formula & space group & system & method & magnetic moment per atom [μB/atom] \\
\hline
PdCo$_{3}$ & R-3m & -0.75% biaxial strain parallel to (0001) & DFT-PBEsol & 1.35 \\
Co$_{4}$Pd$_{3}$Ni & Amm2 & -3% biaxial strain parallel to (001) & DFT-PBE & 1.09 \\